{"formula": "GeO2/Ge(001) interface", "case": "Ge atom (bonded to 1 O at 1.79 Å and 3 Ge at 2.47 to 2.51 Å; 1.5 Å from the defect's centre; 0.9 Å into the amorphous GeO2 from the interface) at an O vacancy (charge 0; 1.5 Å into the amorphous GeO2 from the interface) in a stack", "xc": "PBEsol ΔSCF on HSE06 geometries", "remark": "atoms' shifts narrowly missed their lab check; one small model of the interface; includes this model's interface dipole", "Ge 2p BE shift (zero at the mean line inside defect-free Ge) [eV]": 0.68, "Ge 2p core-level shift in the initial-state approximation, relative to the average for atoms inside the germanium in the absence of the defect [eV]": 0.29, "total minus initial-state Ge 2p binding energy shift, both relative to the interior average of the defect-free Ge [eV]": 0.39}